Computed values

r2SCAN+rVV10 run on clean C54-TiSi₂(001) slab, surface Ti atom (bonded to 8 Si, and to O of the adsorbate; level with the adsorbate-free surface's top heavy atom; one of 2 alike) beside intact adsorbed EtCOOH, at a coverage of 0.64/nm² (remark: the thin slab distorts; the surface is metastable, as it has a lower form; a bond of the surface opens) finished: minimum Ti–Si bond length = 2.55 Å, longest Ti–Si bond = 2.89 Å, Ti(surface)-O(adsorbate) bond distance = 2.32 Å